Relaxed structures from a DFT study of the Ga vacancy at the Ga core of the 30° Shockley partial in GaSb (F-43m)

They can include metastable forms and reference structures, such as a clean host or a free molecule. Learned potentials proposed many of the starting structures, and made any amorphous part.

The defect in the dipole's cell (Ga287Sb288, charge -1), relaxed in r2SCAN:
575
Lattice="23.1983 -21.2788 1.0439 21.9976 21.2788 -0.9209 0 0 17.3492" pbc="T T T"
Sb 13.514 10.183 -0.383
Ga 16.037 11.071 -0.257
Ga 31.081 11.055 -0.316
Sb 18.609 6.638 -0.193
Sb 26.139 6.617 -0.151
Ga 21.121 7.512 -0.155
Ga 28.635 7.5 -0.207
Sb 21.087 10.167 -0.178
Sb 28.595 10.152 -0.221
Ga 23.595 11.045 -0.169
Sb 16.055 13.739 -0.247
Ga 18.58 14.61 -0.162
Ga 26.092 14.585 -0.168
Sb 23.716 3.082 -0.06
Ga 18.679 3.984 -0.116
Ga 26.212 3.962 -0.082
Sb 23.591 13.702 -0.141
Sb 26.117 17.242 -0.096
Sb 18.64 17.269 -0.092
Ga 21.163 18.159 -0.049
Sb 21.355 -0.449 0.083
Ga 23.851 0.429 0.068
Ga 16.468 0.45 0.066
Ga 21.501 -3.102 0.201
Sb 14.022 -0.481 0.153
Ga 14.038 -3.144 0.305
Ga 29.056 -3.107 0.282
Sb 31.689 -7.506 0.445
Sb 34.21 -3.878 0.441
Ga 11.61 -6.829 0.498
Ga 34.204 -6.554 0.548
Sb 11.628 -4.214 0.506
Sb 9.08 -7.589 0.637
Ga 6.605 -3.133 0.766
Ga 36.75 -3.013 0.893
Sb 6.647 -0.454 0.923
Ga 4.21 0.479 1.027
Sb 44.532 -0.448 1.133
Ga 42.032 0.447 1.155
Sb 36.889 -0.358 1.301
Sb 4.564 3.12 1.293
Ga 7.119 3.988 1.37
Sb 7.177 6.649 1.477
Ga 37.294 4.036 1.584
Sb 37.344 6.682 1.641
Ga 9.714 7.501 1.694
Sb 12.362 3.045 1.833
Sb 34.8 3.228 1.804
Ga 32.36 7.57 1.805
Sb 32.339 10.208 1.835
Ga 12.255 11.099 1.76
Sb 14.813 6.636 1.867
Sb 17.309 10.181 1.925
Sb 10.366 -0.674 2.003
Ga 14.87 3.977 1.955
Ga 29.963 3.97 2.014
Sb 22.38 6.623 2.025
Sb 29.89 6.63 1.956
Ga 17.332 7.521 1.957
Ga 24.885 7.5 2.017
Sb 24.845 10.155 1.998
Ga 27.345 11.034 1.956
Ga 19.826 11.057 1.985
Sb 19.835 13.716 2.009
Sb 27.331 13.686 1.983
Ga 22.347 14.597 2.035
Sb 19.95 3.092 2.079
Sb 27.472 3.085 2.094
Ga 22.454 3.969 2.096
Sb 22.395 17.255 2.111
Ga 24.902 18.151 2.098
Sb 25.121 -0.458 2.25
Sb 32.475 -0.439 2.185
Ga 27.607 0.431 2.226
Sb 20.24 -18.171 2.348
Ga 22.746 -17.273 2.327
Sb 17.621 -0.447 2.296
Ga 12.736 0.437 2.265
Ga 20.113 0.443 2.256
Sb 22.823 -14.616 2.418
Ga 25.334 -13.729 2.435
Ga 22.825 -6.643 2.445
Sb 22.768 -3.989 2.382
Ga 17.758 -3.101 2.4
Ga 25.27 -3.11 2.392
Ga 17.834 -13.714 2.48
Sb 17.847 -11.062 2.515
Sb 25.362 -11.071 2.472
Ga 20.344 -10.179 2.47
Ga 27.878 -10.189 2.522
Sb 20.325 -7.525 2.458
Sb 27.873 -7.531 2.501
Ga 15.314 -6.658 2.535
Sb 15.275 -4.004 2.483
Sb 30.354 -3.982 2.494
Ga 32.866 -3.048 2.548
Ga 30.389 -6.639 2.585
Ga 10.335 -3.264 2.612
Ga 34.783 0.706 2.625
Sb 32.94 -11.099 2.691
Ga 12.847 -10.216 2.66
Sb 12.834 -7.574 2.694
Sb 35.473 -7.502 2.746
Ga 7.826 -6.718 2.823
Sb 7.839 -4.074 2.881
Ga 38.005 -6.645 2.963
Sb 38.055 -3.983 3.028
Ga 8.104 0.451 2.988
Ga 40.602 -3.123 3.136
Sb 3.034 -0.458 3.191
Ga 0.555 0.455 3.233
Sb 40.866 -0.466 3.345
Ga 38.397 0.404 3.394
Sb 8.43 3.067 3.526
Sb 38.53 3.089 3.698
Ga 36.111 7.556 3.831
Ga 10.998 3.883 3.924
Sb 10.994 6.573 3.896
Ga 33.633 4.166 3.984
Sb 33.59 6.776 3.984
Ga 13.515 7.5 4.01
Sb 13.516 10.178 3.955
Ga 31.092 11.059 4.026
Sb 18.602 6.632 4.145
Ga 28.641 7.511 4.127
Sb 28.6 10.165 4.118
Ga 16.04 11.059 4.083
Sb 16.06 13.723 4.1
Sb 16.156 3.091 4.169
Sb 31.215 3.088 4.182
Ga 18.672 3.975 4.226
Sb 26.146 6.622 4.189
Ga 21.116 7.509 4.184
Sb 21.087 10.167 4.158
Ga 23.596 11.048 4.168
Sb 23.6 13.707 4.194
Ga 18.583 14.596 4.184
Ga 26.105 14.593 4.168
Sb 26.15 17.254 4.239
Sb 23.723 3.086 4.28
Ga 26.218 3.966 4.255
Sb 18.638 17.254 4.262
Ga 21.157 18.149 4.296
Sb 28.818 -0.456 4.441
Sb 21.399 -0.449 4.421
Ga 16.303 0.447 4.435
Ga 23.887 0.435 4.413
Ga 31.293 0.408 4.385
Sb 23.991 -18.163 4.486
Ga 19.012 -17.273 4.541
Ga 26.513 -17.264 4.512
Ga 21.513 -3.102 4.542
Sb 13.798 -0.474 4.546
Sb 19.078 -14.614 4.628
Sb 26.59 -14.606 4.606
Ga 21.576 -13.726 4.596
Sb 21.596 -11.067 4.635
Ga 24.101 -10.184 4.637
Sb 24.087 -7.528 4.623
Ga 19.075 -6.644 4.628
Sb 19.02 -3.991 4.568
Sb 26.546 -3.996 4.583
Ga 14.01 -3.124 4.646
Ga 29.055 -3.103 4.627
Ga 29.115 -13.726 4.678
Sb 29.154 -11.062 4.705
Ga 16.603 -10.182 4.695
Sb 16.582 -7.532 4.689
Ga 26.598 -6.651 4.654
Sb 14.118 -11.088 4.79
Ga 31.68 -10.179 4.831
Sb 31.697 -7.503 4.777
Ga 11.546 -6.649 4.847
Sb 34.244 -3.881 4.783
Ga 34.219 -6.565 4.878
Sb 11.522 -3.978 4.86
Sb 9.07 -7.572 4.98
Ga 6.663 -3.147 5.098
Ga 34.896 0.704 5.149
Ga 36.82 -3.086 5.21
Sb 6.902 -0.479 5.202
Ga 4.397 0.451 5.32
Sb 44.522 -0.461 5.513
Sb 37.195 -0.461 5.597
Ga 42.054 0.452 5.561
Sb 4.587 3.109 5.62
Ga 7.131 3.979 5.688
Sb 7.187 6.644 5.802
Ga 37.351 4.064 5.89
Sb 37.365 6.701 5.978
Ga 9.72 7.499 6.024
Sb 34.885 3.199 6.076
Ga 12.255 11.098 6.096
Sb 12.322 3.026 6.19
Sb 14.8 6.619 6.211
Ga 32.358 7.576 6.185
Sb 32.34 10.212 6.19
Ga 14.849 3.953 6.301
Ga 29.959 3.974 6.334
Sb 29.888 6.633 6.296
Ga 17.322 7.508 6.297
Sb 17.307 10.169 6.265
Sb 24.843 10.154 6.336
Ga 19.825 11.048 6.324
Ga 27.342 11.03 6.297
Sb 27.323 13.681 6.328
Sb 19.955 3.094 6.416
Sb 27.473 3.084 6.438
Ga 22.457 3.971 6.434
Sb 22.381 6.625 6.362
Ga 24.885 7.5 6.354
Sb 19.84 13.706 6.351
Ga 22.351 14.594 6.371
Sb 22.404 17.253 6.446
Ga 24.911 18.155 6.427
Sb 32.781 -0.369 6.486
Sb 17.651 -0.452 6.572
Sb 25.124 -0.455 6.617
Ga 20.134 0.444 6.562
Ga 27.612 0.431 6.609
Sb 20.25 -18.163 6.692
Ga 22.755 -17.264 6.67
Sb 22.775 -3.985 6.725
Ga 17.758 -3.105 6.725
Ga 25.28 -3.108 6.736
Sb 22.826 -14.607 6.758
Ga 17.857 -13.704 6.814
Ga 25.335 -13.716 6.774
Sb 25.369 -11.058 6.809
Ga 20.352 -10.173 6.811
Sb 20.328 -7.52 6.801
Sb 27.889 -7.515 6.837
Ga 22.83 -6.64 6.787
Sb 15.277 -4.01 6.803
Sb 30.383 -3.957 6.827
Ga 12.569 0.422 6.764
Sb 17.855 -11.054 6.855
Ga 27.886 -10.176 6.862
Ga 15.32 -6.664 6.86
Ga 30.41 -6.623 6.919
Ga 32.898 -3.012 6.872
Sb 32.941 -11.1 7.027
Ga 12.851 -10.225 6.959
Sb 12.838 -7.584 6.956
Sb 35.471 -7.503 7.088
Ga 10.303 -3.257 7.138
Ga 7.818 -6.728 7.175
Ga 38.008 -6.664 7.312
Sb 7.814 -4.087 7.258
Sb 38.059 -4.005 7.389
Ga 40.6 -3.125 7.489
Sb 3.094 -0.452 7.468
Ga 0.616 0.456 7.543
Ga 7.93 0.477 7.491
Sb 10.286 -0.665 7.749
Sb 40.834 -0.461 7.729
Ga 38.377 0.488 7.783
Sb 8.389 3.089 7.881
Sb 38.533 3.14 8.044
Sb 10.982 6.581 8.238
Ga 36.121 7.566 8.175
Ga 10.974 3.895 8.273
Ga 33.655 4.029 8.292
Sb 33.632 6.681 8.312
Ga 13.508 7.504 8.348
Sb 13.513 10.181 8.294
Ga 16.041 11.055 8.423
Ga 31.082 11.05 8.376
Sb 16.063 13.718 8.447
Sb 16.173 3.089 8.504
Sb 31.201 3.114 8.525
Sb 18.606 6.64 8.484
Sb 26.139 6.617 8.529
Ga 21.118 7.513 8.521
Ga 28.636 7.497 8.473
Sb 21.085 10.168 8.5
Sb 28.595 10.15 8.456
Ga 23.593 11.046 8.507
Sb 23.589 13.703 8.537
Ga 18.587 14.596 8.521
Ga 26.09 14.586 8.509
Sb 23.721 3.083 8.619
Ga 18.676 3.986 8.56
Ga 26.218 3.963 8.6
Sb 26.115 17.243 8.583
Sb 18.65 17.254 8.605
Ga 21.172 18.153 8.634
Ga 16.462 0.451 8.742
Ga 31.473 0.472 8.669
Sb 24.003 -18.161 8.823
Ga 26.524 -17.265 8.841
Sb 14.017 -0.482 8.827
Sb 21.364 -0.447 8.77
Sb 28.965 -0.445 8.758
Ga 23.864 0.43 8.77
Ga 19.034 -17.265 8.89
Sb 26.596 -14.607 8.936
Ga 21.583 -13.72 8.938
Sb 19.008 -3.984 8.907
Sb 26.571 -3.98 8.921
Ga 21.504 -3.099 8.879
Sb 19.083 -14.607 8.971
Ga 29.122 -13.735 9.009
Sb 21.605 -11.062 8.974
Sb 29.156 -11.068 9.041
Ga 16.595 -10.182 9.034
Ga 24.11 -10.176 8.976
Sb 16.568 -7.53 9.029
Sb 24.101 -7.519 8.96
Ga 19.063 -6.639 8.968
Ga 26.614 -6.638 8.991
Ga 14.035 -3.145 8.98
Ga 29.091 -3.1 8.971
Sb 14.098 -11.062 9.13
Sb 31.693 -7.504 9.119
Sb 34.22 -3.886 9.126
Ga 31.68 -10.182 9.168
Ga 11.607 -6.828 9.173
Ga 34.214 -6.572 9.223
Sb 11.625 -4.214 9.181
Sb 9.079 -7.592 9.319
Ga 6.603 -3.131 9.443
Ga 36.783 -3.114 9.555
Sb 6.643 -0.452 9.603
Ga 4.204 0.48 9.71
Sb 44.584 -0.458 9.84
Sb 37.148 -0.471 9.929
Ga 42.106 0.45 9.901
Sb 4.561 3.121 9.97
Ga 7.117 3.988 10.045
Sb 7.176 6.649 10.152
Ga 37.381 4.054 10.278
Sb 37.367 6.697 10.323
Ga 9.713 7.5 10.369
Ga 12.251 11.102 10.435
Ga 34.911 0.696 10.535
Sb 12.36 3.045 10.508
Sb 34.869 3.296 10.526
Sb 14.811 6.637 10.543
Ga 32.384 7.53 10.512
Sb 32.35 10.179 10.516
Ga 14.868 3.978 10.63
Sb 29.899 6.627 10.635
Ga 17.329 7.521 10.636
Sb 17.307 10.18 10.61
Ga 27.343 11.033 10.632
Sb 10.363 -0.673 10.676
Ga 29.969 3.971 10.72
Sb 22.378 6.625 10.7
Ga 24.882 7.501 10.694
Sb 24.843 10.156 10.673
Ga 19.825 11.056 10.665
Sb 19.834 13.714 10.696
Sb 27.33 13.685 10.658
Ga 22.345 14.596 10.716
Sb 19.949 3.092 10.753
Sb 27.485 3.079 10.773
Ga 22.453 3.971 10.771
Sb 22.394 17.253 10.798
Ga 24.901 18.15 10.779
Sb 25.187 -0.448 10.931
Ga 12.732 0.438 10.939
Ga 20.104 0.443 10.93
Ga 27.704 0.428 10.933
Sb 20.256 -18.163 11.043
Ga 22.759 -17.267 11.01
Sb 17.614 -0.448 10.97
Sb 32.614 -0.435 10.983
Sb 22.83 -14.609 11.098
Ga 25.34 -13.723 11.111
Sb 25.369 -11.063 11.148
Ga 20.353 -10.172 11.145
Sb 20.333 -7.519 11.131
Ga 22.835 -6.636 11.12
Sb 22.781 -3.981 11.054
Ga 17.756 -3.102 11.075
Ga 25.287 -3.102 11.069
Ga 17.858 -13.704 11.159
Sb 17.856 -11.054 11.19
Ga 27.885 -10.181 11.198
Sb 27.885 -7.52 11.177
Ga 15.313 -6.662 11.209
Sb 15.273 -4.007 11.157
Sb 30.383 -3.968 11.182
Ga 12.849 -10.221 11.333
Ga 30.404 -6.631 11.264
Ga 10.334 -3.263 11.286
Ga 32.922 -3.086 11.279
Sb 32.937 -11.099 11.368
Sb 12.833 -7.578 11.365
Sb 35.465 -7.498 11.435
Ga 7.825 -6.716 11.5
Ga 37.999 -6.651 11.648
Sb 7.838 -4.072 11.557
Sb 38.037 -3.995 11.743
Ga 8.104 0.453 11.663
Ga 40.582 -3.125 11.816
Sb 3.04 -0.46 11.884
Ga 0.564 0.453 11.945
Sb 40.832 -0.464 12.034
Ga 38.356 0.416 12.238
Sb 8.43 3.069 12.2
Sb 38.526 3.11 12.433
Ga 36.117 7.554 12.52
Ga 10.998 3.885 12.599
Sb 10.993 6.575 12.571
Sb 13.512 10.183 12.632
Sb 33.625 6.693 12.674
Ga 13.514 7.505 12.685
Ga 31.097 11.051 12.699
Sb 16.155 3.092 12.842
Ga 33.68 4.058 12.834
Sb 18.6 6.632 12.822
Ga 28.644 7.509 12.808
Sb 21.086 10.167 12.836
Sb 28.602 10.162 12.79
Ga 23.595 11.048 12.844
Ga 16.034 11.071 12.766
Sb 16.048 13.737 12.792
Ga 26.105 14.592 12.843
Sb 23.725 3.085 12.948
Sb 31.22 3.096 12.885
Ga 18.671 3.976 12.9
Ga 26.22 3.965 12.932
Sb 26.147 6.621 12.859
Ga 21.114 7.51 12.859
Sb 23.6 13.706 12.872
Ga 18.572 14.608 12.864
Sb 18.619 17.265 12.949
Sb 26.153 17.252 12.915
Ga 21.141 18.152 12.976
Sb 21.403 -0.449 13.083
Sb 28.968 -0.438 13.14
Ga 16.297 0.447 13.108
Ga 23.892 0.434 13.07
Sb 23.991 -18.162 13.173
Ga 19.007 -17.267 13.233
Ga 26.513 -17.263 13.192
Sb 19.021 -3.991 13.24
Ga 21.514 -3.102 13.212
Sb 13.794 -0.475 13.22
Sb 19.08 -14.609 13.314
Sb 26.589 -14.607 13.284
Ga 21.578 -13.72 13.276
Sb 21.599 -11.062 13.311
Ga 24.105 -10.178 13.312
Sb 24.095 -7.521 13.297
Ga 19.075 -6.644 13.302
Ga 26.607 -6.64 13.331
Sb 26.564 -3.983 13.256
Ga 14.01 -3.125 13.32
Ga 29.078 -3.094 13.32
Ga 31.489 0.454 13.27
Ga 29.112 -13.727 13.354
Sb 29.151 -11.064 13.382
Ga 16.602 -10.185 13.372
Sb 16.582 -7.534 13.362
Sb 14.117 -11.09 13.463
Ga 31.675 -10.179 13.508
Sb 31.69 -7.506 13.461
Ga 11.546 -6.652 13.52
Sb 11.522 -3.98 13.533
Sb 34.243 -3.878 13.522
Ga 34.201 -6.55 13.566
Sb 9.072 -7.579 13.651
Ga 6.665 -3.145 13.774
Ga 36.8 -2.923 13.87
Sb 6.91 -0.478 13.88
Ga 4.408 0.451 14.002
Sb 36.649 -0.261 14.111
Sb 44.478 -0.457 14.204
Ga 41.988 0.442 14.272
Sb 4.59 3.109 14.297
Ga 7.133 3.981 14.364
Sb 7.188 6.645 14.477
Ga 37.204 4.062 14.599
Sb 37.349 6.697 14.667
Ga 9.72 7.502 14.7
Sb 34.877 2.87 14.821
Ga 12.253 11.107 14.773
Sb 12.323 3.027 14.864
Sb 14.799 6.621 14.885
Ga 32.374 7.553 14.857
Sb 17.305 10.173 14.941
Sb 32.344 10.195 14.855
Ga 14.85 3.954 14.975
Ga 29.956 3.975 15.045
Sb 22.382 6.624 15.033
Sb 29.892 6.632 14.969
Ga 17.321 7.511 14.973
Ga 24.885 7.499 15.026
Sb 24.844 10.153 15.008
Ga 27.343 11.029 14.969
Ga 19.824 11.052 14.999
Sb 19.837 13.711 15.024
Sb 27.326 13.68 15.001
Ga 22.349 14.596 15.046
Sb 19.955 3.092 15.086
Sb 27.47 3.081 15.108
Ga 22.457 3.97 15.104
Sb 22.401 17.254 15.119
Ga 24.909 18.155 15.1
Sb 17.65 -0.453 15.241
Ga 20.132 0.442 15.225
Ga 27.61 0.424 15.247
Sb 25.122 -0.458 15.264
Sb 20.235 -18.17 15.381
Ga 22.741 -17.269 15.352
Sb 22.818 -14.613 15.437
Sb 22.772 -3.987 15.396
Ga 17.758 -3.106 15.398
Ga 25.276 -3.11 15.404
Sb 33.02 -0.266 15.352
Ga 12.572 0.422 15.44
Ga 17.838 -13.708 15.496
Ga 25.327 -13.721 15.451
Sb 17.851 -11.057 15.532
Sb 25.362 -11.064 15.485
Ga 20.346 -10.174 15.485
Ga 27.877 -10.182 15.538
Sb 20.327 -7.521 15.475
Sb 27.88 -7.524 15.515
Ga 15.32 -6.665 15.533
Ga 22.828 -6.641 15.46
Sb 15.277 -4.011 15.476
Sb 30.381 -3.966 15.512
Ga 12.849 -10.227 15.633
Sb 12.838 -7.585 15.629
Ga 30.396 -6.624 15.6
Ga 32.854 -2.912 15.576
Sb 32.94 -11.098 15.702
Sb 35.462 -7.496 15.766
Ga 7.82 -6.728 15.844
Ga 10.306 -3.259 15.812
Sb 7.817 -4.087 15.93
Ga 37.98 -6.599 15.984
Sb 38.01 -3.931 16.054
Sb 3.09 -0.453 16.14
Ga 40.553 -3.09 16.161
Ga 0.609 0.453 16.211
Ga 7.939 0.479 16.167
Ga 38.047 0.482 16.34
Sb 10.292 -0.666 16.425
Sb 40.611 -0.42 16.38
Sb 8.393 3.091 16.556
Sb 38.47 3.127 16.71
Ga 36.092 7.571 16.85
Ga 10.977 3.897 16.948
Ga 33.675 4.006 16.885
Sb 10.984 6.583 16.912
Sb 33.616 6.662 16.997
Ga 13.51 7.506 17.023
Ga 31.347 0.412 17.249
Sb 16.175 3.088 17.178
Sb 31.204 3.089 17.2
Sb 28.864 -0.458 17.429
Sb 24.002 -18.165 17.496
Ga 26.522 -17.266 17.515
Ga 18.976 -17.281 17.562
Sb 19.064 -14.62 17.646
Sb 26.594 -14.609 17.61
Ga 21.564 -13.73 17.613
Sb 21.593 -11.072 17.648
Sb 24.088 -7.531 17.635
Ga 19.061 -6.64 17.641
Sb 19.006 -3.986 17.58
Sb 26.547 -3.996 17.595
Ga 29.121 -13.736 17.684
Sb 29.153 -11.07 17.715
Ga 16.589 -10.182 17.709
Ga 24.099 -10.187 17.651
Sb 16.566 -7.53 17.704
Ga 26.597 -6.65 17.665
Sb 14.092 -11.059 17.808
Ga 31.676 -10.18 17.843
